the gas-phase reaction cyclo[CH(CH(CH3)2)CH2CH2CH(CH3)CH2CH2] → cyclo[CH(CH3)CH2CH2CH(CHCH3)CH2CH2] + CH3 was studied in RPBE//PBE0-D3(BJ) (remark: not checked against measurements), where its reaction enthalpy ΔrH at T = 298 K equals 302.5 kJ mol⁻¹. Within ωB97M-V//ωB97X-D3(BJ), the gas-phase dissociation nBu⁻ → nPr⁻ + CH2 (parent molecule: butyl radical) (remark: not checked against measurements; the ion is at best metastable) is found to have a 0 K dissociation energy of 4.24 eV. cubic C (Fd-3m) (under uniaxial tension along [211], all other stress components relaxed) was studied in RPBE, where its tensile Cauchy stress σ at a strain of 1% equals 10.8 GPa, its tensile Cauchy stress σ at a strain of 2.5% equals 25.7 GPa, its tensile Cauchy stress σ at a strain of 5% equals 47.5 GPa, its tensile Cauchy stress σ at a strain of 7.5% equals 65.1 GPa, its tensile Cauchy stress σ at a strain of 10% equals 78.2 GPa and its tensile Cauchy stress σ at a strain of 12.5% equals 85.2 GPa. Within DFT (LDA), wurtzite GaN with 33.3% Sc on the cation sublattice, the Sc atoms filling neighboring basal planes in turn (σ = 0, Ga32Sc16N48 supercell) (remark: not checked against measurements) is found to have a piezoelectric coupling coefficient kt^2 of 3.3 %. A Ga atom (bonded to 4 O; 3.61 Å from the defect) at an O vacancy (charge 0; the missing O was bonded to 1 In and 2 Zn; nearest metals In at 2.0 Å, Zn at 2.2 Å, Zn at 2.6 Å, Ga at 3.1 Å and Ga at 3.3 Å) in a-InGaZnO4 at a low density of 4.75 g/cm³ was studied in DFT-r2SCAN (remark: such values missed their lab check; a learned potential made the glass; includes a lasting rearrangement of the glass), where its nuclear quadrupole coupling constant C_Q of ⁷¹Ga equals 19.2 MHz and its η (EFG) equals 0.68. the surface reaction cyclo[CH2CH2CH2CH2CH2CH2](ads) → cyclo[CH2CH2CH2CH2CH2CH](ads) + H(ads) on Ru(10-11) was studied in harmonic transition-state theory on optB88-vdW//rev-vdW-DF2 (remark: the same calculation in rev-vdW-DF2 missed its lab check on barriers), where its log10 of the forward rate coefficient in s⁻¹ at 200 °C equals 6.9, its log10 of the forward rate coefficient in s⁻¹ at 300 °C equals 7.9, its log10 of the forward rate coefficient in s⁻¹ at 400 °C equals 8.6, its log10(k_rev/s⁻¹) at 300 °C, per site at unit coverages equals 6.3 and its reactive sticking coefficient at 300 °C (log10) equals -0.4. A C atom (in C5H14InO; bonded to 3 H and In; one of 2 alike) of reacted InMe2(OiPr) (turned into C5H14InO (with H from the slab, on O)) on α-cristobalite SiO2(101) with 4.9 single silanols per nm² (coverage 0.61 per nm²) was studied in PBEsol ΔSCF on r2SCAN+rVV10 geometries (remark: its lab check passed, but had no case like this; other products may be lower), where its C 1s XPS peak position on a binding-energy scale zeroed at the adsorbate-free surface's vacuum level and calibrated with one measured line equals 289.60 eV. Within PBEsol + Boltzmann transport with a constant relaxation time, hexagonal LiCaSn (P-6m2) (relaxed using the r2SCAN functional) (remark: the same calculation in r2SCAN missed its lab check on Hall coefficients for a constant mean free path) is found to have a weak-field ordinary Hall coefficient at 295 K with the magnetic field along the a axis of 20.0 ×10⁻¹⁰ m³/C, a 295 K low-field ordinary Hall coefficient (B along c, electrons negative, holes positive) of 16.0 ×10⁻¹⁰ m³/C and a low-field ordinary Hall constant at 295 K, averaged over field directions (positive if hole-like) of 18.7 ×10⁻¹⁰ m³/C. Zn/Si co-doped zinc-blende AlN (12.5% Zn and 12.5% Si, as fractions of cation sites) (zero pressure, one Al36Zn6Si6N48 SQS) was studied in DFT-r2SCAN (remark: not checked against measurements), where its unit-cell dimension a equals 4.368 Å. Within PBE0-D3(BJ)//ωB97X-D3(BJ), the reactant adduct of the vapor-phase abstraction step MoOF4 + H → MoOF3 + HF (multiplicity = 2) (remark: not checked against measurements) is found to have a H − H(separated reactants) at 298 K of 0.5 kJ mol⁻¹. Within ωB97X-D3(BJ), gaseous Cu(acac)(PH3) (name: (acetylacetonato)(phosphine)copper) is found to have a distance between the central Cu atom and a coordinating O atom of 1.969 Å, an internuclear separation R(Cu–P) of 2.152 Å, an oxygen–copper–oxygen angle of 97 °, a smallest O–Cu–P valence angle of 131 ° and a maximum O-Cu-P angle of 132 °. A N_{O}-Vac_{O} pair in sinoite (Si2N2O) (charge +1, Cs symmetry, local vibrational mode: the highest of 2, an asymmetric Si-N-Si stretch) was studied in HSE06 at r2SCAN's lattice (remark: its lab check passed, but had no case like this; the structure may be metastable in r2SCAN), where its harmonic vibrational wavenumber equals 1378 cm^-1.